Simulation summary

With PBEsol, we obtain for Ru3CuSi2 (P4/mmm, no. 123) (remark: without LO-TO splitting) a maximum zone-center phonon frequency (no LO-TO splitting) of 388 cm^-1. With HSE06, we obtain for W2GaP (P4mm) (remark: without LO-TO splitting) a maximum zone-center phonon frequency (no LO-TO splitting) of 325 cm^-1. Calculations on β-CoAl with PET-MAD-S 1.6 (machine-learned potential) (remark: without LO-TO splitting) yield a maximum zone-center phonon frequency (no LO-TO splitting) of 354 cm^-1. With PBEsol, we obtain for InGa2Al2P5 (Cm, no. 8) (remark: without LO-TO splitting) a maximum zone-center phonon frequency (no LO-TO splitting) of 434 cm^-1. With PET-OMAD-S (machine-learned potential), we obtain for ZrSi2O6 (P-31m, no. 162) (remark: without LO-TO splitting) a maximum zone-center phonon frequency (no LO-TO splitting) of 808 cm^-1. Calculations on AgAuI2 (P63/mmc, no. 194) with PET-OMAD-S (machine-learned potential) (remark: without LO-TO splitting) yield a maximum zone-center phonon frequency (no LO-TO splitting) of 217 cm^-1. With PET-MAD-S 1.6 (machine-learned potential), we obtain for epsilon-TiO (-2.4% biaxial strain in the (10-10) plane) (remark: without LO-TO splitting) a maximum zone-center phonon frequency (no LO-TO splitting) of 618 cm^-1. With PBEsol, we obtain for HfZrPt2Ga4 (Amm2) (at 4 GPa) (remark: without LO-TO splitting) a maximum zone-center phonon frequency (no LO-TO splitting) of 263 cm^-1. With HISS, we obtain for B2 PdAl (Pm-3m) (-1.2% biaxial strain in the (001) plane) (remark: doubtful: the k-mesh, or the interpolation on it, may be too coarse; without LO-TO splitting) a maximum zone-center phonon frequency (no LO-TO splitting) of 238 cm^-1. With GFN1-xTB (tight binding), we obtain for In5NP2As2 (R3m) (-2.4% biaxial strain in the (0001) plane, other dimensions held) (remark: without LO-TO splitting) a maximum zone-center phonon frequency (no LO-TO splitting) of 459 cm^-1. With r²SCAN+D3(BJ), we obtain for CdI2-type SnSe2 (+1% uniaxial strain along [0001]) (remark: without LO-TO splitting) a maximum zone-center phonon frequency (no LO-TO splitting) of 252 cm^-1. Calculations on HfNbN2 (P63/mmc, no. 194) with optPBE-vdW (remark: without LO-TO splitting) yield a maximum zone-center phonon frequency (no LO-TO splitting) of 518 cm^-1. Calculations on InGaAs2 (Cm, no. 8) (-0.75% biaxial strain in the (001) plane) with MACE-MPA-0 (machine-learned potential) (remark: without LO-TO splitting) yield a maximum zone-center phonon frequency (no LO-TO splitting) of 236 cm^-1. Calculations on CaMg2Ni2 (I4/mmm, no. 139) with PBEsol (remark: without LO-TO splitting) yield a maximum zone-center phonon frequency (no LO-TO splitting) of 316 cm^-1. Calculations on RhAu (I41/amd) with r2SCAN (remark: without LO-TO splitting) yield a maximum zone-center phonon frequency (no LO-TO splitting) of 189 cm^-1. With MACE-MPA-0 (machine-learned potential), we obtain for ZrNi6Al (P4/mmm, no. 123) (-1.5% biaxial strain in the (110) plane) (remark: without LO-TO splitting) a maximum zone-center phonon frequency (no LO-TO splitting) of 306 cm^-1. Calculations on Nb (Fddd) with GAM (remark: without LO-TO splitting) yield a maximum zone-center phonon frequency (no LO-TO splitting) of 242 cm^-1. With HSE06+D3, we obtain for CNH6F (R3m, no. 160) (+1% biaxial strain in the (0001) plane) (remark: without LO-TO splitting) a maximum zone-center phonon frequency (no LO-TO splitting) of 3158 cm^-1. Calculations on ZrZnAl2 (P4/mmm) with PET-OMAD-S (machine-learned potential) (remark: without LO-TO splitting) yield a maximum zone-center phonon frequency (no LO-TO splitting) of 318 cm^-1. With r²SCAN+D3(BJ), we obtain for ZrMo3S6Te2 (P3m1, no. 156) (remark: without LO-TO splitting) a maximum zone-center phonon frequency (no LO-TO splitting) of 435 cm^-1. Calculations on Ti2GaSb3 (P-4m2, no. 115) with PBEsol (remark: without LO-TO splitting) yield a maximum zone-center phonon frequency (no LO-TO splitting) of 259 cm^-1. Calculations on Sn2CGe (P63mc, no. 186) with r2SCAN (remark: without LO-TO splitting) yield a maximum zone-center phonon frequency (no LO-TO splitting) of 549 cm^-1. With PBEsol, we obtain for Mg3Mn3Se4Te2 (P3m1) (+3% biaxial strain in the (0001) plane) (remark: not the ground state; without LO-TO splitting) a maximum zone-center phonon frequency (no LO-TO splitting) of 288 cm^-1. With rVV10, we obtain for Zr3S3Se2Te (Cm, no. 8) (+1.5% biaxial strain in the (001) plane) (remark: without LO-TO splitting) a maximum zone-center phonon frequency (no LO-TO splitting) of 294 cm^-1. Calculations on anti-CdI2-type Ti2O (P-3m1) (+3% shear strain between [11-20] and [1-100]) with HSE06 (remark: without LO-TO splitting) yield a maximum zone-center phonon frequency (no LO-TO splitting) of 510 cm^-1. Calculations on GdIr3Pt2 (P6/mmm, no. 191) with MACE-MPA-0 (machine-learned potential) (remark: without LO-TO splitting) yield a maximum zone-center phonon frequency (no LO-TO splitting) of 185 cm^-1. Calculations on hcp Co (P63/mmc, no. 194) (-2% uniaxial strain along [1-100]) with PBEsol (remark: without LO-TO splitting) yield a maximum zone-center phonon frequency (no LO-TO splitting) of 266 cm^-1. Calculations on TiPdAl (P63/mmc, no. 194) with EAM (force field) (remark: without LO-TO splitting) yield a maximum zone-center phonon frequency (no LO-TO splitting) of 289 cm^-1. With r2SCAN, we obtain for CsRb2InBr4 (P2/m, no. 10) (+1.2% uniaxial strain along [010]) (remark: without LO-TO splitting) a maximum zone-center phonon frequency (no LO-TO splitting) of 101 cm^-1. With PBEsol, we obtain for Mg3Pt2Au (P4/mmm, no. 123) (remark: without LO-TO splitting) a maximum zone-center phonon frequency (no LO-TO splitting) of 315 cm^-1. Calculations on GdCuMnGe2 (I-4m2, no. 119) (-3.6% biaxial strain in the (100) plane, other dimensions held) with r2SCAN (remark: without LO-TO splitting) yield a maximum zone-center phonon frequency (no LO-TO splitting) of 295 cm^-1. Calculations on InAl3P2SbAs (Amm2, no. 38) with PET-MAD-S 1.6 (machine-learned potential) (remark: without LO-TO splitting) yield a maximum zone-center phonon frequency (no LO-TO splitting) of 387 cm^-1.